Computed values

Crystal; System; Method; Remark; Result
hydroxylated monoclinic HfO2(-111) with 2.3 terminal and 2.3 bridging OH/nm²; "reaction O-Hf(NEtMe)3* → O-Hf(NEtMe)(NMeCHMe)* + HNEtMe (hydrogen transfer between ligands; following O-H* + Hf(NEtMe)4 → O-Hf(NEtMe)3* + HNEtMe; the grafted Hf is bonded to two O of the surface), 1.31 nm² cell"; r2SCAN+rVV10; -; "zero-point correction to the activation barrier (from the start of the path) -0.13 eV; zero-point correction to the reaction energy (to the separated products) 0.01 eV"
low-quartz SiO2 (0001) surface capped with F at 9.7 atoms per nm²; "etch step (*O)SiF3 + HF(g) → *OH + SiF4(g) (HF breaking the last Si-O back bond; once the site has reacted with 1 HF), 1.44 nm² cell"; r2SCAN+rVV10; this method missed its lab check on barriers; "activation barrier (from the adsorbed state) 1.08 eV; transition-state energy (relative to the separated reactants) 0.76 eV; reverse barrier (from the adsorbed products) 1.32 eV"
tetragonal (P42/nmc) HfO2 with La on 9.38% of the cation sites and P on 9.38% of the cation sites; stress-free, one quasi-random Hf26La3P3O64 cell; r2SCAN+rVV10; "not checked against measurements; the tetragonal cell is distorted, and is tetragonal only on average"; "Hill bulk modulus 144 GPa; Hill shear modulus 40 GPa"
monoclinic ZrO2; point defect S_O, on the O site with 3 Zr neighbours at a mean 2.09 Å, net spin 0 μB at charge 0 and 1 μB at charge -1; DD-r2SCAN; "the host also self-traps holes; such values missed their lab check"; emission width at 0 K (hole capture at charge -1) 0.53 eV